Simulation summary

When tetragonal WO$_3$(001) covered by tetragonal CoPt(001) is calculated with r2SCAN+rVV10, the shortest interatomic distance across the interface is 2.03 angstrom and the interfacial dipole energy is -1.42 eV.
When tetragonal SnO(001) covered by cubic TiC(100) is calculated with r2SCAN+rVV10, the shortest interatomic distance across the interface is 2.11 angstrom and the interfacial dipole energy is 0.77 eV.
We ran r2SCAN+rVV10 on hexagonal GaN(11$\bar{2}$0) covered by cubic ZrMo$_2$(100) and found that its shortest interatomic distance across the interface is 2.02 angstrom and its interfacial dipole energy is -0.91 eV.
We ran r2SCAN+rVV10 on monoclinic Cu$_2$GeSe$_3$(010) covered by hexagonal Ti$_2$AlC(0001) and found that its shortest interatomic distance across the interface is 2.46 angstrom and its interfacial dipole energy is 0.13 eV.
When trigonal CaI$_2$(0001) covered by cubic ZrMo$_2$(100) is calculated with r2SCAN+rVV10, the shortest interatomic distance across the interface is 2.88 angstrom and the interfacial dipole energy is 0.69 eV.
When Fm-3m ZrB12(100) on R-3m GeSb2Te4(0001) is calculated with r2SCAN+rVV10, the shortest interatomic distance across the interface is 2.28 angstrom and the interfacial dipole energy is -0.38 eV.
When orthorhombic YAlO$_3$(100) covered by body-centered cubic Na(110) is calculated with r2SCAN+rVV10, the shortest interatomic distance across the interface is 2.34 angstrom and the interfacial dipole energy is 0.07 eV.
We ran r2SCAN+rVV10 on trigonal La$_2$O$_3$(01$\bar{1}$1) covered by body-centered cubic Ra(100) and found that its shortest interatomic distance across the interface is 2.63 angstrom and its interfacial dipole energy is 0.68 eV.